Q: What does DD-r2SCAN give for a Pt substitutional in Si (ground-state structure at each charge state q)?
A: The relaxation volume (charge +1, Fermi level at the valence band top) is -1.3 Å³, the relaxation volume (charge +1, Fermi level at the conduction band bottom) is -4.0 Å³, the slope of the formation energy with tensile biaxial strain in the (001) plane (charge +1, Fermi level at the valence band top, minimum over orientations) is -32 meV/%, the slope of the formation energy with tensile biaxial strain in the (001) plane (charge +1, Fermi level at the valence band top, maximum over orientations) is 31 meV/%, the slope of the formation energy with tensile strain under uniaxial stress along [110] (charge +1, Fermi level at the valence band top, minimum over orientations) is -61 meV/% and the slope of the formation energy with tensile strain under uniaxial stress along [110] (charge +1, Fermi level at the valence band top, maximum over orientations) is 31 meV/%.